{"formula": "Zn0.75Si0.17Sn0.08O1.25 glass", "xc": "r2SCAN+rVV10", "remark": "a learned potential made the glass", "average BEC of O [e]": -1.93, "average BEC of Si [e]": 3.19, "average BEC of Sn [e]": 3.73, "average BEC of Zn [e]": 2.09}
{"formula": "Zn0.55Sn0.3In0.15O1.375 glass", "xc": "r2SCAN+rVV10", "remark": "a learned potential made the glass", "average BEC of In [e]": 3.27, "average BEC of O [e]": -2.07, "average BEC of Sn [e]": 3.92, "average BEC of Zn [e]": 2.14}
{"formula": "amorphous As47Ge9Te44", "xc": "r2SCAN+rVV10", "remark": "a learned potential made the glass; this method failed its lab check; its conductivities tend to be low", "kAF (T = 300 K) [W/m-K]": 0.135, "thermal diffusivity D at room temperature [mm²/s]": 0.105}
{"formula": "amorphous WO3", "case": "P on O's site, mean over sites", "xc": "DFT-HSE06", "remark": "this method failed its lab check; a learned potential made the glass; the carrier often lies away from the defect", "(+/0) donor level above the valence band [eV]": 3.25, "(+/0) donor level below the conduction band [eV]": 0.52}